DFT results

ScFeLi2O4 (Imma, #74) | r²SCAN+U | volume: 9.7 Å^3/atom
Sc2La2Si2O (I4/mmm, #139) | r²SCAN | volume: 21.6 Å^3/atom